compound	symmetry	case	theory	remark	specific surface energy [J m⁻²]
(110)-oriented GaSc3O surface	Cmcm	9.5 Å thick film	r2SCAN meta-GGA	-	1.46
(11-20)-oriented ZnHf2N surface	R-3m	8.0 Å thick film	r²SCAN+SOC	doubtful: it includes the strain energy of another functional's geometry	2.15
(11-20)-oriented GaHf2N surface	R3m	7.9 Å thick film	HSE06 hybrid DFT	doubtful: it includes the strain energy of another functional's geometry	2.08
(11-20)-oriented Al2InB2As5 surface	R3m	7.6 Å thick film	HSE06 hybrid DFT	doubtful: it includes the strain energy of another functional's geometry	0.41